Computed values

tetragonal intermetallic VZnCd<sub>2</sub> (space group P4/mmm) by MACE-MPA-0 (machine-learned potential) => Hill-averaged shear modulus G<sub>H</sub> 33.16 GPa, Hill Young's modulus E<sub>H</sub> 86.50 GPa, elastic tensor component C<sub>11</sub> 99.25 GPa, elastic tensor component C<sub>12</sub> 60.74 GPa, elastic tensor component C<sub>13</sub> 59.99 GPa, elastic tensor component C<sub>33</sub> 102.7 GPa
orthorhombic lanthanum ruthenium carbide LaRuC<sub>2</sub> (space group Amm2) by PET-OMAD-S (machine-learned potential) => Hill-averaged shear modulus G<sub>H</sub> 39.79 GPa, Hill Young's modulus E<sub>H</sub> 109.5 GPa, energy difference ΔE with respect to the Cmcm phase 59.30 meV/atom, ν<sub>VRH</sub> 0.376, polycrystalline longitudinal elastic wave velocity v<sub>l</sub> 5.216 km s⁻¹, polycrystalline transverse sound velocity 2.322 km s⁻¹